Computed values

Within G0W0 from r2SCAN, La3AlO6 (R-3) is found to have a hole Fermi-surface complexity factor from one-shot GW of 3.7, a G₀W₀ quasiparticle hole mass in the direction of smallest mass of 4.51 m_0, a one-shot GW effective mass of holes in the heaviest direction of 7.64 m_0, an assured hole complexity factor (G0W0) of 3.7 and an assured m*_DOS,h (G₀W₀) of 12.13 m_0.

SrMg2P2 (P-3m1) was studied in G0W0 from r2SCAN, where its hole Fermi-surface complexity factor from one-shot GW equals 2.1, its G₀W₀ quasiparticle hole mass in the direction of smallest mass equals 0.82 m_0, its one-shot GW effective mass of holes in the heaviest direction equals 0.90 m_0, its assured hole complexity factor (G0W0) equals 2.1 and its assured m*_DOS,h (G₀W₀) equals 1.39 m_0.

langasite-type barium niobium gallium silicate was studied in G0W0 from r2SCAN, where its hole Fermi-surface complexity factor from one-shot GW equals 1.9, its G₀W₀ quasiparticle hole mass in the direction of smallest mass equals 1.62 m_0, its one-shot GW effective mass of holes in the heaviest direction equals 19.89 m_0, its assured hole complexity factor (G0W0) equals 1.9 and its assured m*_DOS,h (G₀W₀) equals 5.47 m_0.

Within G0W0 from r2SCAN, ordered In0.75Al0.25As (P-43m) is found to have a hole Fermi-surface complexity factor from one-shot GW of 2.1, a G₀W₀ quasiparticle hole mass in the direction of smallest mass of 0.56 m_0, a one-shot GW effective mass of holes in the heaviest direction of 0.56 m_0, an assured hole complexity factor (G0W0) of 2.1 and an assured m*_DOS,h (G₀W₀) of 0.93 m_0.